Crystal, Symmetry, Case, Functional, Result
orthorhombic V3Te2Se, "Pmmn, #59", -, r2SCAN+rVV10, formation energy from the elements -0.8 eV per atom
triclinic GaReI6, "P-1, #2", -, r2SCAN+rVV10, atomic volume 42 Å³ per atom
Ta3N4, Amm2, -, r2SCAN meta-GGA, energy above the lowest-energy combination of other phases 44 meV atom⁻¹; N(EF) 0.18 per eV per atom
CoTa2O7, I-4m2, "double counting: following, bands: r2scan, kelvin: 600", "r2SCAN+DMFT at 600 K, paramagnetic", DMFT gap in the paramagnetic phase 0.0 eV; DMFT local moment m_loc on long timescales 0.83 Bohr magnetons; instantaneous on-site magnetic moment m_inst (DMFT) 1.53 Bohr magnetons
Sr3CaAl2Ru2O12, P42/nnm, -, r2SCAN meta-GGA, ρ 5.54 g/cm3; energy above the lowest-energy combination of other phases 8 meV atom⁻¹; cohesive energy 5.67 eV per atom
Cu3(AsO4)2, P-1, -, r2SCAN+rVV10, theoretical E_gap 1.4 eV
triclinic ScCrTaO7, "P1, #1", -, r2SCAN+rVV10, theoretical E_gap 2.3 eV
monoclinic CoCrZrO5, "Cc, #9", -, r2SCAN+U, theoretical minimum direct band gap 0.80 eV